DFT results

formula  case  functional  remark  result
amorphous InZnO_x (In/Zn = 1/3)  Zn atom (bonded to 4 O; 3.65 Å from the defect) at interstitial H (charge +1; as a hydroxyl; nearest metals Zn at 2.5 Å, Zn at 2.5 Å, Zn at 2.5 Å, Zn at 2.6 Å and Zn at 2.7 Å)  LAK on r2SCAN geometries  such values missed their lab check; a learned potential made the glass  electric quadrupole interaction constant C_Q(⁶⁷Zn) -13.1 MHz
the gas-phase dissociative ionization e⁻ + SiCl3(OiPr) → SiCl2(OiPr)⁺ + Cl + 2 e⁻  -  PBE0-D3(BJ)//ωB97X-D3(BJ)  not checked against measurements  thermochemical reaction threshold ΔE(0 K) 11.83 eV
transition state of the gas-phase reaction Hf(CH3O)(MeCp)2(CH3) + SiH3OH → Hf(OSiH3)(CH3O)(MeCp)2 + CH4  singlet path; second reactant: a molecular model of a lone silanol, in its smallest model; surface modeled: silica  ωB97X-D3(BJ)  -  breaking hafnium–carbon bond distance 2.53 Å; breaking-bond Hf-C MBO 0.72; breaking hydrogen–oxygen bond distance 1.11 Å; breaking-bond H-O MBO 0.50; bond-forming Hf···O distance 2.16 Å; Mayer bond order between the bond-forming Hf and O atoms 0.63
amorphous InGaZnO4 of low density (5.53 g/cm³)  O atom (bonded to 2 In and 1 Ga; 3.12 Å from the defect) at interstitial H (charge -1; as a hydroxyl; nearest metals Ga at 2.6 Å, Ga at 2.7 Å, Zn at 2.8 Å, In at 2.9 Å and In at 3.0 Å)  LAK on r2SCAN geometries  such values missed their lab check; a learned potential made the glass; metals trap two of the electrons, and in HSE06 such forms are almost never as stable as charge +1; includes a lasting rearrangement of the glass  ¹⁷O NMR quadrupolar coupling parameter C_Q 3.36 MHz